PET-OMat-S (machine-learned potential) predicts that tetragonal ZrMo$_5$ (#123) has a C$_{44}$ of 71.22 GPa, a Poisson's ratio ν$_H$ in the Hill approximation of 0.323, a polycrystalline longitudinal sound velocity of 5.787 km s⁻¹, a v$_t$ (polycrystal) of 2.957 km s⁻¹ and an elastic Debye temperature θ$_D$ of 386.1 K.
PBEsol predicts that tetragonal Bi$_2$S$_2$Te (#139) has a lowest zone-centre optic mode frequency (negative when imaginary) of -49.57 cm⁻¹.
r2SCAN gives monoclinic ordered Cs$_{0.25}$Rb$_{0.75}$I$_2$ (#8) (remark: without LO-TO splitting) a highest optical phonon frequency at Γ of 150 cm⁻¹.
HISS gives 3R-WSe$_2$ (remark: doubtful: it includes the strain energy of another functional's geometry) a relative energy vs. the 2H polytype of 2.12 meV/atom.
rev-vdW-DF2 gives rhombohedral CoNi$_2$Al (#166) (lattice parameters set to CoNi$_2$Cu values) a magnetization M of 0.5 μB per atom.
r2SCAN gives Ca3GaO (Pm-3m) (+1.6% biaxial strain in the (001) plane, other dimensions held) (remark: doubtful) a lowest zone-centre optic mode frequency (negative when imaginary) of 97.99 cm⁻¹.
rVV10 gives monoclinic CuCdI$_3$ (#12) (remark: without LO-TO splitting) a highest optical phonon frequency at Γ of 167 cm⁻¹.
PET-OMat-S (machine-learned potential) predicts that trigonal CsMgSbBr$_6$ (#149) (remark: without LO-TO splitting) has a highest optical phonon frequency at Γ of 234 cm⁻¹.